{"compound": "clean (100) surface of TiN", "system": "reaction [C2H6N]* + Ru(acac)2(CO)2 → [C2H6N]Ru(acac)2(CO)* + CO (Ru(acac)2(CO)2 = bis(acetylacetonato)dicarbonylruthenium) at a full inhibitor layer of bis(dimethylamino)dimethylsilane (bound by SiMe2(NMe2)2 → SiC4H12N* + C2H6N*; 1.1 per nm²), A = 1.78 nm² per cell", "method": "r2SCAN+rVV10", "remark": "not checked against measurements; a structure isn't fully relaxed; from a constrained structure, not a true saddle; the true top may be higher", "transition-state energy referenced to the reactants at infinite separation [eV]": 1.28, "activation energy from the adsorbed state [eV]": 2.33}
{"compound": "amorphous HfO2 with 6.7 OH per nm², carrying the product of O-H* + RuCpEt(CO)2 → O-RuEt(CO)2* + CpH", "system": "reaction RuEt(CO)2* + H2 → RuH(CO)2* + C2H6, A = 1.19 nm² per cell", "method": "ωB97M-V//r2SCAN+rVV10", "remark": "not checked against measurements; one patch of a glass that a learned potential made; the precursor's own reaction is doubtful", "transition-state energy referenced to the reactants at infinite separation [eV]": 0.35, "largest barrier from a minimum on the path itself [eV]": 0.37, "reaction energy from the separated reactants to the adsorbed products [eV]": -0.85, "ΔE_rxn (separated reactants → separated products) [eV]": -0.83}
{"compound": "bare Cu(110) surface", "system": "reaction Ru(EtCp)2 → C14H17Ru* + H* (by C-H scission; Ru(EtCp)2 = bis(ethylcyclopentadienyl)ruthenium) at a full inhibitor layer of (dimethylamino)trimethylsilane (bound by SiMe3(NMe2) → SiC5H14N* + ½ H2; 1.9 per nm²), less one molecule per cell,, A = 1.08 nm² per cell", "method": "optB88-vdW//r2SCAN+rVV10", "remark": "not checked against measurements", "transition-state energy referenced to the reactants at infinite separation [eV]": -0.10, "activation energy from the adsorbed state [eV]": 1.26, "ΔETS = ETS(with inhibitor) − ETS(without inhibitor), best site on each surface [eV]": -0.02, "reaction energy from the separated reactants to the adsorbed products [eV]": -1.10}
{"compound": "bare Ru(0001) surface", "system": "reaction Ru(EtCp)2 → C14H17Ru* + H* (by C-H scission; Ru(EtCp)2 = bis(ethylcyclopentadienyl)ruthenium) at a full inhibitor layer of 1-octanethiol (bound by OctSH → C8H17S* + ½ H2; 5.7 per nm²), less one molecule per cell,, A = 1.57 nm² per cell", "method": "rev-vdW-DF2//r2SCAN+rVV10", "remark": "not checked against measurements; an unconfirmed saddle; the reference layer relaxed to a lower form", "transition-state energy referenced to the reactants at infinite separation [eV]": 1.51, "activation energy from the adsorbed state [eV]": 2.00, "ΔETS = ETS(with inhibitor) − ETS(without inhibitor), best site on each surface [eV]": 3.34}
{"compound": "bare W(110) surface", "system": "reaction Mo(NtBu)2(NMe2)2 → Mo(NtBu)(NMe2)2* + NtBu* (Mo(NtBu)2(NMe2)2 = bis(tert-butylimido)bis(dimethylamido)molybdenum) at a full inhibitor layer of aniline (bound by aniline → C6H6N* + ½ H2; 2.7 per nm²), A = 1.48 nm² per cell", "method": "optB88-vdW//r2SCAN+rVV10", "remark": "not checked against measurements; from a constrained structure, not a true saddle", "transition-state energy referenced to the reactants at infinite separation [eV]": 3.79, "activation energy from the adsorbed state [eV]": 5.07, "ΔETS = ETS(with inhibitor) − ETS(without inhibitor), best site on each surface [eV]": 8.29}